Computed values

| Compound | System | Functional | Remark | Reaction energy for separately adsorbed reactants and products [eV] |
|---|---|---|---|---|
| N$_{2}$H$_{4}$(ads) → NH$_{2}$NH(ads) + H(ads) on the Mo(110) surface | - | r²SCAN+rVV10//rev-vdW-DF2 | not checked against measurements | -1.34 |
| the reaction CCHC(CC)CHCHCC* → CCHCCHCHCC* + C2* on Ru(0001) precovered with 7.9 O per nm² | 1.02 nm² cell | optB88-vdW//rev-vdW-DF2 | not checked against measurements; the layer rearranges into a higher form than its reference, and a lower one may exist | 0.86 |